Q: What does r2SCAN+rVV10 give for GeClF (space group #1)?
A: The mean electron mass is 1.60 electron masses.

Task: estimate the r2SCAN result for Ga<sub>2</sub>InPd<sub>2</sub>La (space group #164).
Answer: states at the Fermi level per eV per atom of its element (Ga 4p) 0.48

Task: estimate the r2SCAN result for Sc4IrAu2Zn (space group R-3m).
Answer: colour CIELAB (L*) 72, colour CIELAB (a*) 4, colour CIELAB (b*) 8 and colour CIELAB (C*) 9

Task: estimate the r2SCAN result for PtPd<sub>4</sub>Sr<sub>2</sub>Ge<sub>3</sub> (space group #115).
Answer: energy of formation -0.7 eV per atom

Task: estimate the r2SCAN result for Mg3CoAl3Ge2 (space group P-62m).
Answer: volume 17 Å³ per atom

Q: What does r2SCAN give for Pt<sub>3</sub>NiCa<sub>2</sub>Ge<sub>4</sub> (space group #115)?
A: The states at the Fermi level is 0.46 per eV per atom.

Task: estimate the r2SCAN result for InPtRhHf (space group #119).
Answer: energy of formation -0.9 eV per atom

Q: What does r2SCAN give for Rh<sub>2</sub>UB<sub>2</sub>C (space group #139)?
A: The field gradient Vzz (C) is -2.45 ×10²¹ V/m² and the field gradient's asymmetry (C) is 0.12.